Crystal, Symmetry, Method, Remark, Formation enthalpy [eV/atom], experimental value
MnSO4, Cmcm, GGA-PBE, -, -1.45, formation enthalpy = -1064 kJ/mol (298 K)
Ta3MoSe8, "Cm, #8", r²SCAN, doubtful: it includes the strain energy of another functional's geometry, -0.87, -
GaAl5AsP5, "Pmm2, #25", LDA, doubtful: it includes the strain energy of another functional's geometry, -0.54, -
TaAl, "Cmmm, #65", PET-OMat-S (machine-learned potential), doubtful: it relaxed to a cell whose proportions differ from the given one's by over 8%, -0.23, TaAl (phase not stated): formation enthalpy = -19.2 kcal/mol (298 K)
InGe2NbO8, "I-4m2, #119", SevenNet-l3i5+D3(BJ) (machine-learned potential), -, -1.86, -
Pd2GeSi, Pmn21, rev-vdW-DF2, doubtful: it includes the strain energy of another functional's geometry, -0.50, -
K2AuP, "Cmcm, #63", PET-MAD-S 1.6+D3(BJ) (machine-learned potential), -, -0.61, -
BaPSe3, "P2_1/c, #14", MACE-MPA-0 (machine-learned potential), -, -1.03, -
In5GaAs5P, "Pm, #6", LDA, -, -0.22, -
CoNiSi2, "Pmc2_1, #26", GGA-PBE, doubtful: it includes the strain energy of another functional's geometry, -0.50, -
ordered Sn0.25Si0.75, "I-42d, #122", GGA-PBE, -, 0.34, -
indium(II) telluride, "P6_3/mmc, #194", LDA, -, -0.27, InTe (I4/mcm): formation enthalpy = -17.2 kcal/mol (298 K)